DFT results

scheelite-type lanthanum orthoarsenate; GGA-PBEsol; formation energy -2.46 eV per atom; vs experimental value: LaAsO4 (P21/c): formation enthalpy -1556.9 kJ/mol (298 K)
CsRbCd2As2 (P-3m1); r²SCAN; formation energy -0.53 eV per atom
Ca₂CdH₆ (Fm3̄m); RPA@r2SCAN; formation energy -0.15 eV per atom
Na₃La₂AcTe₆ (C2/m); rev-vdW-DF2 (remark: doubtful: it includes the strain energy of another functional's geometry); formation energy -1.40 eV per atom
SrRu2P2 (I4/mmm); GGA-PBEsol; formation energy -0.96 eV per atom
ScTi₂Si₂ (P4/mbm); HSE; formation energy -0.73 eV per atom
Ga₂PBi (I4̄2d); PET-OMAD-S (machine-learned potential); formation energy -0.12 eV per atom
CuAlSiSe₄ (I4̄); AM05; formation energy -0.52 eV per atom
NbS₂Br₂ (P1̄); SevenNet-l3i5+D3(BJ) (machine-learned potential); formation energy -1.02 eV per atom
tantalum tetraboride (P6₃/mmc); LDA; formation energy -0.26 eV per atom
Hg₃NBr₃ (Pm); SOGGA; formation energy -0.10 eV per atom
Ca2Br7Cl (P1); rVV10 (remark: doubtful: it includes the strain energy of another functional's geometry); formation energy -1.53 eV per atom
LaSc2In2N5 (C2/m); r²SCAN; formation energy -1.11 eV per atom
Ta₂Ru₂PtCo₃ (C2/m); PET-OMat-S (machine-learned potential); formation energy -0.28 eV per atom
TiNb₂Si₂ (P4/mbm); HSE (remark: doubtful: it includes the strain energy of another functional's geometry); formation energy -0.89 eV per atom
Cs₄CdHgBr₂ (Amm2); HSE; formation energy -1.01 eV per atom
WRuIr2 (Cmcm); OFR2; formation energy -0.34 eV per atom
Cr₃Co₄Ge₂ (P3̄m1); GGA-PBEsol; formation energy -0.05 eV per atom
ScHfO2 (P63/mmc); GGA-PBEsol; formation energy -2.62 eV per atom
NiAu₂In₄ (R3̄m); AM05 (remark: doubtful: it includes the strain energy of another functional's geometry); formation energy -0.16 eV per atom
KNa₄CuO₂Se (P4/mmm); GGA-PBEsol; formation energy -1.11 eV per atom
Li₂CdSnTe₄ (I4̄2m); GGA-PBEsol; formation energy -0.51 eV per atom
Al5As3Sb2 (R3m); AM05 (remark: doubtful: it includes the strain energy of another functional's geometry); formation energy -0.23 eV per atom
ordered AlP₀.₈As₀.₂ (I4̄m2); PET-OMAD-S (machine-learned potential); formation energy -0.54 eV per atom